Computed values

crystal  space group  system  functional  remark  result
InBPAs  Pmm2  neutral vacant B site (VB), 32-atom host supercell  r2SCAN+D3(BJ)-ATM+SOC  -  mean density of states in a window of roughly ±0.4 eV centred on E_F 0.243 states/eV per atom
Cs3PtO4  I4/mmm  Se-on-O substitution (SeO), 1 out of 16  DFT-LDA  -  mean density of states in a window of roughly ±0.4 eV centred on E_F 0.958 states/eV per atom
BaZnOS (11-20)  P3m1  8.0 Å thick  DFT-LDA  -  electron affinity (EA) 2.34 eV
CrNi3Te4  P-43m  neutral Te vacancy, 32-atom cell, from the pure elements  BLYP  doubtful: it includes the strain energy of another functional's geometry  energy of formation 0.91 eV